compound  method  result
bimolecular gas-phase abstraction step GeH₃ + MoO₂Br₂ → GeH₃Br + MoO₂Br  ωB97X-D3(BJ)  entropy of reaction at 298 K and 1 bar 19.4 J/(mol K); ZPE contribution to the enthalpy of reaction 5.9 kJ mol⁻¹
gas-phase reaction Ti(iPr)(OMe)3 → Ti(OMe)3 + iPr  PBE0-D3(BJ)  reaction entropy at 298 K and 1 bar 198 J/(mol K)